Computed values

second transition state in the aqueous cleavage of the Si-N bond of Si(OPO(OH)2)(OH)2-NHSiH3 (a cluster model of nitride in phosphoric acid) by HF2⁻ with NH4⁺, 3 further explicit waters, etchant at 1 mol/L, its parts already together, associative path; at this point: Si-N breaks by B3LYP-D4/C-PCM -> Si-N bond distance (bond to the leaving group) 2.522 Å, imaginary-mode frequency ν_i (magnitude) 145 cm-1
TS2 of the aqueous SiF3-NHCH3 + F⁻ reaction (Si–N cleavage, cluster model of SiCN), 3 further explicit waters, etchant at 1 mol/L, associative path; at this point: Si-O forms by B3LYP-D4/C-PCM -> Si-N bond distance (bond to the leaving group) 1.775 Å, imaginary-mode frequency ν_i (magnitude) 63 cm-1, forming Si–O bond distance 2.400 Å, entering group–reaction centre–leaving group angle 84 deg
first intermediate in the aqueous cleavage of the Si-N bond of Si(OH)F2-NHSiH3 (a cluster model of silicon nitride) by HO2⁻ (keeping its O-O bond), 3 further explicit waters, etchant at 1 mol/L, associative path; at this point: adduct by B3LYP-D4/C-PCM -> Si-N bond distance (bond to the leaving group) 1.748 Å
seventh transition state in the aqueous cleavage of the Si-N bond of Si(NH2)2(OH)-NHSiH3 (a cluster model of silicon nitride) by HF, 2 further explicit waters, etchant at 1 mol/L, associative path; at this point: Si-N breaks by B3LYP-D4/C-PCM -> Si-N bond distance (bond to the leaving group) 2.530 Å, imaginary-mode frequency ν_i (magnitude) 86 cm-1
third transition state of NH3-aided water attack on the silicon nitride model cluster Si(NHSiH3)F2-NHSiH3 in aqueous solution (Si–N cleavage pathway), 3 further explicit waters, etchant at 1 mol/L, associative path; at this point: H transfer by B3LYP-D4/C-PCM -> Si-N bond distance (bond to the leaving group) 2.045 Å, imaginary-mode frequency ν_i (magnitude) 749 cm-1
intermediate in the aqueous cleavage of the Si-N bond of Si(CH3)3-NHSiH3 (a cluster model of SiCN) by F⁻ with NH4⁺, 3 further explicit waters, etchant at 1 mol/L, its parts already together, associative path; at this point: adduct by B3LYP-D4/C-PCM -> Si-N bond distance (bond to the leaving group) 2.117 Å, new-bond length d(Si–F) 1.882 Å, angle of the new bond relative to the bond to the leaving group 179 deg
an intermediate of the gas-phase protolysis Si(CH3)3(N(CH3)2) + HBr → SiBr(CH3)3 + HN(CH3)2, singlet, whose only reacting bonds are the old Si-N and the new H-N by ωB97X-D3(BJ) -> distance between the Si and N atoms whose bond is broken in the reaction 1.84 Å, Si-N MBO (bond broken on reaction) 0.81, distance between the H and Br atoms whose bond is broken in the reaction 1.93 Å, H-Br MBO (bond broken on reaction) 0.52, Si–Br separation for the bond created by the reaction 3.84 Å, Mayer bond order (MBO) of the Si–Br bond created during the reaction 0.04
aqueous-phase TS2 for Si-N bond dissociation of the silicon nitride cluster Si(NHSiH3)F2-NHSiH3 by H3PO4 accompanied by H3O⁺, 3 further explicit waters, etchant at 1 mol/L, its parts already together, associative path; at this point: Si-N breaks by B3LYP-D4/C-PCM (remark: the vibrations don't confirm a saddle) -> Si-N bond distance (bond to the leaving group) 3.260 Å, imaginary-mode frequency ν_i (magnitude) 18 cm-1
second transition state in the aqueous cleavage of the Si-N bond of SiF2-NH in the ring SiF2NH(SiH2NH)2 (a cluster model of silicon nitride) by water (helped by H3PO4), 3 further explicit waters, etchant at 1 mol/L, associative path; at this point: H transfer by B3LYP-D4/C-PCM -> Si-N bond distance (bond to the leaving group) 1.732 Å, imaginary-mode frequency ν_i (magnitude) 898 cm-1
transition state 2 of the Si(NH2)(OH)2-NHSiH3 + H2F3⁻ reaction in water (Si-N cleavage, silicon nitride cluster model), 3 further explicit waters, etchant at 1 mol/L, associative path; at this point: H transfer by B3LYP-D4/C-PCM -> Si-N bond distance (bond to the leaving group) 1.817 Å, imaginary-mode frequency ν_i (magnitude) 973 cm-1
the fourth intermediate in the aqueous cleavage of the Si-N bond of Si(NHSiH3)F2-NHSiH3 (a cluster model of silicon nitride) by H2F3⁻, 3 further explicit waters, etchant at 1 mol/L, associative path; at this point: adduct by B3LYP-D4/C-PCM -> Si-N bond distance (bond to the leaving group) 1.951 Å
fourth transition state in the aqueous cleavage of the Si-N bond of Si(NH2)2(OH)-NHSiH3 (a cluster model of silicon nitride) by acid hydrolysis with H3O⁺, 1 further explicit water, etchant at 1 mol/L, associative path; at this point: Si-N breaks by B3LYP-D4/C-PCM -> Si-N bond distance (bond to the leaving group) 2.859 Å, imaginary-mode frequency ν_i (magnitude) 86 cm-1